Task: estimate the harmonic transition-state theory on rev-vdW-DF2 result for the reaction Ru(Me-amd)2(CO)2* → Ru(CH3NC(CH3)NCH2)(Me-amd)(CO)2* + H* on Ru(10-15) (Me-amd: N,N'-dimethylacetamidinate) (remark: this method missed its lab check on barriers; DFT didn't follow the whole path).
Answer: lg(k_fwd/s⁻¹) at 200 °C 7.2, lg(k_fwd/s⁻¹) at 300 °C 8.3, lg(k_fwd/s⁻¹) at 400 °C 9.1, log10(k_rev/s⁻¹) at 300 °C, per site at unit coverages 3.5 and log10 of the reactive sticking coefficient at 300 °C 0.0

Q: What does harmonic transition-state theory on rev-vdW-DF2 give for the reaction BH2OH* → BHOH* + H* on Mo(321) (remark: this method missed its lab check on barriers)?
A: The lg(k_fwd/s⁻¹) at 200 °C is 11.9, the lg(k_fwd/s⁻¹) at 300 °C is 12.2, the lg(k_fwd/s⁻¹) at 400 °C is 12.4, the log10(k_rev/s⁻¹) at 300 °C, per site at unit coverages is 6.6 and the log10 of the reactive sticking coefficient at 300 °C is 0.0.

Task: estimate the harmonic transition-state theory on r²SCAN+rVV10//rev-vdW-DF2 result for the reaction NCCN* → 2 CN* on Rh(211) (remark: the same calculation in rev-vdW-DF2 missed its lab check on barriers; the slab's lower magnetic state isn't used).
Answer: lg(k_fwd/s⁻¹) at 200 °C 10.1, lg(k_fwd/s⁻¹) at 300 °C 10.5, lg(k_fwd/s⁻¹) at 400 °C 10.9 and log10(k_rev/s⁻¹) at 300 °C, per site at unit coverages -6.9

Task: estimate the harmonic transition-state theory on r²SCAN+rVV10//rev-vdW-DF2 result for Ir(CH2CHCH2)2(CH2CHCH)(ads) → Ir(CH2CHCH2)2(ads) + CH2CHCH(ads) on Ir(111) (remark: the same calculation in rev-vdW-DF2 missed its lab check on barriers).
Answer: lg(k_fwd/s⁻¹) at 200 °C 8.4, lg(k_fwd/s⁻¹) at 300 °C 9.4, lg(k_fwd/s⁻¹) at 400 °C 10.1 and log10(k_rev/s⁻¹) at 300 °C, per site at unit coverages 3.0